First-principles data

formula	space group	functional	result
NH4H2PO2	Cmme	r2SCAN+rVV10	energy separation ΔE to the next valence band 0.22 eV
Zr3NiPdAuZn3	P-6	r²SCAN	B_0 140 GPa
CsRbHgCl4	P21/m	r2SCAN + SOC	VB spin splitting 0.00 meV; valence-band spin-splitting constant 0.00 eV Å; conduction band spin-splitting energy 0.00 meV; linear spin-splitting coefficient of the conduction band 0.00 eV Å
PtCuIn	P4/nmm	r²SCAN	DOS at the Fermi level (SOC included) 0.39 per eV per atom
Sr2AuAl7	P4mm	r²SCAN	number of 5d electrons per gold atom in filled states 9.6; band center ε_5d − E_F of occupied Au states -5.44 eV; number of 3p electrons per aluminum atom in filled states 2.4; band center ε_3p − E_F of occupied Al states -2.98 eV
MgInNpCl6	P-31c	r2SCAN+U	energy above the convex hull 60 meV atom⁻¹; crystal density 3.48 g/cc
Nb6MoPt	I4/mmm	r²SCAN	reflectance at 450 nm 59 %; reflectance at 550 nm 63 %; reflectance at 633 nm 67 %; reflectance at 650 nm 68 %
HfZr2Rh2CuAl3	Amm2	r²SCAN	Hf-5d N(E_F) per eV per Hf atom 0.33; Zr-4d N(E_F) per eV per Zr atom 0.39; Rh-4d N(E_F) per eV per Rh atom 0.29; Cu-3d N(E_F) per eV per Cu atom 0.045; Al-3p N(E_F) per eV per Al atom 0.14
Ba4ZnSi3	Pmm2	r²SCAN	real relative permittivity (n² − k²) at 633 nm 5.6; Im(ε) at 633 nm 12
Ca3Ir4Al7	C2/m	r²SCAN	DOS at the Fermi level (SOC included) 0.42 per eV per atom; cohesive energy with SOC 4.77 eV/atom
Ti2Fe3	I4/mmm	r²SCAN	number of 3d electrons per titanium atom in filled states 2.9; band center ε_3d − E_F of occupied Ti states -1.96 eV; number of 3d electrons per iron atom in filled states 6.8; band center ε_3d − E_F of occupied Fe states -2.11 eV
GdNiZn	P-62m	r²SCAN	density of states at the Fermi energy 0.69 per eV per atom
ZrMnFe	Imma	r²SCAN	interband contribution to ε_2 at 3 eV 14; interband contribution to ε_2 at 5 eV 10
Ti3NbGa2C2	P3m1	r²SCAN	NN Ti–C separation 2.10 Å; NN Nb–C separation 2.19 Å; NN Ti–Ga separation 2.81 Å
Fr4ICl3	Cmmm	r2SCAN+rVV10	electron effective mass m_n* (density of states) 0.35 m₀; effective DOS N_c (T = 300 K) 5.2e+18 cm^-3; E_CB2 − E_CB1 0.74 eV; effective mass of holes 4.0 m₀; hole density-of-states effective mass 5.7 m₀; N_V (300 K) 3.5e+20 cm^-3
Ta2Mo3	R-3m	r²SCAN	intraband plasma frequency 6.11 eV; Fermi velocity v_F (rms) 7.30 ×10⁵ m/s; product of electrical resistivity ρ and carrier mean free path λ 10.3 ×10⁻¹⁶ Ω m²; minimum plasma energy ħω_p 5.40 eV; maximum plasma frequency 6.44 eV; ρλ along the most favorable axis 9.41 ×10⁻¹⁶ Ω m²
AuScSnS3	Pnma	r²SCAN	number of 5d electrons per gold atom in filled states 9.5; band center ε_5d − E_VBM of occupied Au states -4.33 eV; number of 3d electrons per scandium atom in filled states 1.6; number of 5s electrons per tin atom in filled states 1.8; band center ε_5s − E_VBM of occupied Sn states -6.11 eV; number of 5p electrons per tin atom in filled states 1.8
AgNiSe2	R-3m	r²SCAN	real relative permittivity (n² − k²) at 633 nm -3.8; Im(ε) at 633 nm 15
ZrAu6Ga	C2/m	r²SCAN	density of states at the Fermi energy 0.23 per eV per atom
Na3La3SnS8	R-3m	r2SCAN+rVV10	number of 3p electrons per sulfur atom in filled states 4.8; band center ε_3p − E_VBM of occupied S states -1.15 eV
Sr2AuZn	Amm2	r²SCAN	worst-axis resistivity scaling figure of merit ρ_0 × λ 31.1 ×10⁻¹⁶ Ω m²
KAgInBr6	P312	r2SCAN+rVV10	Ag magnetic moment 0.29 μ_B; Br magnetic moment 0.09 μ_B
Ca4SnS5	I4	r²SCAN	elastic constant C16 -12.7 GPa
Hf3ZrC4	Pm-3m	r²SCAN	intraband plasma frequency 3.27 eV; Fermi velocity v_F (rms) 6.58 ×10⁵ m/s; product of electrical resistivity ρ and carrier mean free path λ 32.5 ×10⁻¹⁶ Ω m²